First-principles data

HISS run on oxygen vacancy with incorporated nitrogen near the interface between amorphous Al₂O₃ and the amorphous SiO₂ beneath it, 0.6 angstroms inside the Al₂O₃ (amorphous) from interface 1 (remark: one site in one model; one charge is only metastable; the glass itself may hold the carrier; an unsure charge correction; the same calculation in HSE06 missed its lab check) finished: transition level above valence band of amorphous Al2O3 (+3/+2) = -0.21 eV
HSE run on near-interfacial V_O in an amorphous Al₂O₃/InGaZnO₄ bilayer, both layers amorphous, distance to interface 1 = 1.5 Å, in a-InGaZnO₄, nearest neighbors 1 × Ga, 2 × In (remark: one site in one model; one charge is only metastable; the glass itself may hold the carrier; a nearby site is lower; a lower state of another sort isn't counted; the carrier is trapped on other atoms nearby; a lower structure may be missing; this method missed its lab check) finished: transition level above valence band of amorphous Al2O3 (+2/0) = 2.26 eV, transition level below conduction band of amorphous Al2O3 (+2/0) = 3.18 eV